Computed values

- monoclinic C2FeY2 (C2/m, No. 12), (001) surface, slab thickness = 5.6 Å: r²SCAN (remark: doubtful: the cell isn't fully relaxed) electronic density of states near the Fermi level (within about 0.2 eV) 0.671 states/eV per atom, spin polarization around the Fermi energy 44.67 %, largest atomic spin magnetic moment 2.132 μ_B
- rhombohedral RhS2Te (R-3m, No. 166), (11-20) surface, slab thickness = 7.1 Å: r²SCAN electronic density of states near the Fermi level (within about 0.2 eV) 0.291 states/eV per atom